Calculated properties

Task: estimate the G0W0 from r2SCAN, with spin-orbit coupling where it matters, averaged at 300 K, over all directions result for CaC2-type BaO2 (start: r²SCAN, carriers: holes).
Answer: ⟨mh*⟩ (G₀W₀) 2.81 m₀

Task: estimate the G0W0 from r2SCAN, with spin-orbit coupling where it matters, averaged at 300 K, over all directions result for Ta16PbSr7O48 (space group Cm) (start: r²SCAN, carriers: holes).
Answer: ⟨mh*⟩ (G₀W₀) 26.77 m₀

Task: estimate the G0W0 from r2SCAN, with spin-orbit coupling where it matters, averaged at 300 K, over all directions result for LuOI (space group P4/nmm) (start: r²SCAN, carriers: holes).
Answer: ⟨mh*⟩ (G₀W₀) 0.78 m₀